DFT results

Compound	System	Method	Remark	Zr 3d core-level binding-energy shift relative to the mean line inside the defect-free orthorhombic Hf₀.₅Zr₀.₅O₂ [eV]
Hf₀.₅Zr₀.₅O₂ (orthorhombic, (100) orientation) on SiO₂ (amorphous)	Zr atom (bonded to 6 O at 2.03 to 2.49 Å and 1 N at 2.06 Å; bonded to the added N; 1.4 Å into the orthorhombic Hf0.5Zr0.5O2 from the interface) at an O vacancy with added N (charge -1; 0.3 Å into the orthorhombic Hf0.5Zr0.5O2 from the interface) in a stack	r²SCAN ΔSCF on HSE06 geometries	atoms' shifts narrowly missed their lab check; one small model of the interface; the alloy is an ordered stand-in	-0.56